Simulation summary

Crystal & Symmetry & Case & Theory & Remark & Result \\
\hline
bixbyite In$_{2}$O$_{3}$ & Ia-3, #206 & gallium interstitial, in the lowest form on its migration path & DFT-HSE06 & a rival form or path lies close; not checked against measurements & minimum eigenvalue of the elastic dipole tensor P(q = +3), electron chemical potential at the VBM (positive for a defect that expands the host) 20.5 eV; intermediate principal value of the force dipole tensor (elastic dipole, positive for dilation of the crystal) in the +3 charge state, E$_{F}$ at the valence band top 23.2 eV; largest eigenvalue of the defect force-dipole tensor at charge +3, with the Fermi level at the valence band edge (positive when the defect expands the lattice) 26.7 eV \\
the gas-phase dissociative electron attachment e⁻ + IrHF3 → IrF3⁻ + H & - & - & B2GP-PLYP-D3(BJ)//ωB97X-D3(BJ) & not checked against measurements; a ground state's spin is unsure & thermochemical onset at 0 K -0.50 eV \\
Al(N(CH3)2) adsorbed on Al-terminated Al3Ti(110) & - & - & rev-vdW-DF2 & - & shortest adsorbate-to-substrate Al–Ti bond distance 2.54 Å; shortest Al(adsorbate)–Al(surface) bond length 2.67 Å; shortest adsorbate-to-substrate N–Al bond distance 2.12 Å; Al-N bond length of the adsorbed species 1.94 Å; C-N bond length of the adsorbed species 1.48 Å \\
the reaction Mo(NH2)(OH)* → Mo(NH)(OH)* + H* on Mo/N-terminated β-Mo2N(001) & - & - & r2SCAN+rVV10//rev-vdW-DF2 & the same calculation in rev-vdW-DF2 missed its lab check; the program warned about an electronic state & activation barrier relative to the adsorbed reactant 1.17 eV \\
alpha-quartz SiO2 & P3221 & N on O's site next to interstitial Cu, charge +2, spin 1, about C1 symmetry, nucleus: Cu with 1 N at 1.85 Å and 2 O at 1.91 to 2.21 Å, part of the defect, 1.85 Å from the atom with the most spin & DFT-HSE06 & - & Voronoi spin population of the atom 0.760 electrons; PAW-sphere s spin population of the atom 0.039 electrons; p-orbital spin population in the atom's PAW sphere -0.001 electrons; integrated d spin density inside the atomic PAW sphere 0.708 electrons \\
HfO$_{2}$ (monoclinic, (001) orientation) between TiN(111) electrode layers & - & O atom (bonded to 3 Hf at 1.99 to 2.11 Å; 3.3 Å into the monoclinic HfO2(001) from the electrode's outer plane) in a stack & PBEsol ΔSCF on r2SCAN geometries & atoms' shifts narrowly missed their lab check; one small model of the interface; the shift's zero is unsure by a few tenths of an eV & O 1s core-level shift with respect to the mean binding energy 3–5.5 Å from the metal in m-HfO$_{2}$(001) -0.19 eV; initial-state contribution to the O 1s core-level shift relative to the mean line position 3 to 5.5 Å from the metal in monoclinic HfO$_{2}$(001) -0.21 eV; core-hole screening contribution to the O 1s binding-energy shift, referenced to the mean line in monoclinic HfO$_{2}$(001) between 3 and 5.5 Å from the metal 0.02 eV \\
amorphous MoO3 with 4.1 OH per nm² (a model of molybdenum's native oxide) & - & inhibitor layer of butanal (bound by butanal → C4H8O*), 1.46 nm² cell & ωB97M-V//r2SCAN+rVV10 & r2SCAN+rVV10 missed its lab check on layers' densities and losses; one patch of a glass that a learned potential made; some protons have moved; this layer may not form & ΔE per molecule added, θ = 0 → 0.7 nm⁻² -0.70 eV; ΔE per molecule added, θ = 0.7 → 1.4 nm⁻² -0.84 eV; ΔE per molecule added, θ = 1.4 → 2 nm⁻² -0.77 eV; ΔE per molecule added, θ = 2 → 2.7 nm⁻² -0.37 eV; ΔE per molecule added, θ = 2.7 → 3.4 nm⁻² -0.48 eV; ΔE per molecule added, θ = 3.4 → 4.1 nm⁻² -0.44 eV \\
Al$_{2}$O$_{3}$ (amorphous, 7.2 surface OH per nm²) & - & C atom (bonded to 3 H and O; one of 4 alike) of intact adsorbed Ti(OMe)4, coverage 0.90 per nm² & HSE06 ΔSCF on r2SCAN+rVV10 geometries & its lab check passed, but had no case like this; one small patch, and a learned potential made the glass; the surface is metastable, as it has a lower form & C 1s core-electron binding energy (CEBE) from the adsorbate-free substrate's vacuum level on a scale anchored to one measured line 291.90 eV \\